At the PBEsol level, cubic Fe$_{7}$Mn in No. 229 shows a density of electronic states g(E) within roughly 0.2 eV on either side of the Fermi level of 1.105 states/eV per atom, a spin polarization P close to the Fermi level of 48.84 %, a Voigt–Reuss–Hill shear modulus of 105.7 GPa, a polycrystalline Young's modulus (Hill) of 276.5 GPa, a C11 of 324.6 GPa and a C12 of 196.9 GPa. At the PBEsol+SOC level, tetragonal Sc$_{2}$HfZnN in No. 123 shows a density of electronic states g(E) within roughly 0.2 eV on either side of the Fermi level of 0.378 states/eV per atom. According to PBEsol, orthorhombic Y$_{2}$PtGe in No. 38 has a density of electronic states g(E) within roughly 0.2 eV on either side of the Fermi level of 0.533 states/eV per atom, an average Fermi velocity of 3.642 10⁵ m/s, a Voigt–Reuss–Hill shear modulus of 42.72 GPa, a polycrystalline Young's modulus (Hill) of 112.0 GPa, a Poisson's ratio (Voigt–Reuss–Hill average) of 0.311 and a speed of sound (longitudinal, polycrystalline) of 4.303 km s⁻¹. At the PBEsol level, tetragonal SrYGa in No. 139 shows a density of electronic states g(E) within roughly 0.2 eV on either side of the Fermi level of 0.411 states/eV per atom, a Voigt–Reuss–Hill shear modulus of 21.09 GPa, a polycrystalline Young's modulus (Hill) of 52.65 GPa, a C11 of 69.89 GPa, a C12 of 4.85 GPa and a C13 of 24.79 GPa. At the MS2 level, tetragonal dizirconium silicide in No. 140 shows a density of electronic states g(E) within roughly 0.2 eV on either side of the Fermi level of 0.499 states/eV per atom. According to rev-vdW-DF2, hexagonal ScHf$_{3}$Nb$_{2}$ in No. 189 (constrained to the ScHf$_{3}$Zr$_{2}$ lattice) has a density of electronic states g(E) within roughly 0.2 eV on either side of the Fermi level of 1.306 states/eV per atom. At the rMS-RPBEl level, orthorhombic Mo$_{3}$Cr in No. 71 (+1% isotropic strain within the (001) plane) shows a density of electronic states g(E) within roughly 0.2 eV on either side of the Fermi level of 0.642 states/eV per atom and an average Fermi velocity of 6.214 10⁵ m/s. According to r2SCAN+SOC, tetragonal TiV$_{2}$ in No. 139 has a density of electronic states g(E) within roughly 0.2 eV on either side of the Fermi level of 1.410 states/eV per atom, an average Fermi velocity of 2.877 10⁵ m/s, a free-carrier plasma energy averaged over all directions of 5.073 eV, an intraband plasma frequency ω$_{p}$ (E ∥ ab) of 5.458 eV, a Drude plasma energy ħω_p along the c axis of 4.197 eV and a direction-averaged ρλ of 6.435 10⁻¹⁶ Ω m². According to TPSS, cubic Bi$_{3}$AlO in No. 221 has a density of electronic states g(E) within roughly 0.2 eV on either side of the Fermi level of 0.635 states/eV per atom. At the r2SCAN-L level, tetragonal TiZrTa$_{2}$Ge$_{2}$ in No. 107 shows a density of electronic states g(E) within roughly 0.2 eV on either side of the Fermi level of 0.510 states/eV per atom. At the HSE06 level, monoclinic HfTi$_{4}$Mn in No. 12 (-1.2% isotropic strain within the (001) plane) shows a density of electronic states g(E) within roughly 0.2 eV on either side of the Fermi level of 0.446 states/eV per atom, a strain energy E$_{s}$ of 4.575 meV per atom and an average in-plane stress (tensile positive) of -3.730 GPa. At the HSE12+SOC level, rhombohedral Mg$_{2}$InN in No. 166 shows a density of electronic states g(E) within roughly 0.2 eV on either side of the Fermi level of 0.151 states/eV per atom and an average Fermi velocity of 6.582 10⁵ m/s. According to r2SCAN+SOC, tetragonal Ag$_{3}$BiS$_{4}$ in No. 121 has a density of electronic states g(E) within roughly 0.2 eV on either side of the Fermi level of 0.417 states/eV per atom. At the vdW-DF-cx level, tetragonal Mo$_{2}$WB$_{2}$ in No. 127 shows a density of electronic states g(E) within roughly 0.2 eV on either side of the Fermi level of 0.476 states/eV per atom. At the r2SCAN level, Ni6HfAl in P-6m2 shows a density of electronic states g(E) within roughly 0.2 eV on either side of the Fermi level of 0.923 states/eV per atom. At the r2SCAN level, tetragonal V$_{2}$Co$_{3}$ in No. 139 (external pressure of 8 GPa) shows a density of electronic states g(E) within roughly 0.2 eV on either side of the Fermi level of 0.789 states/eV per atom, a spin polarization P close to the Fermi level of -11.36 % and a largest local magnetic moment (spin contribution) of 1.604 μ_B.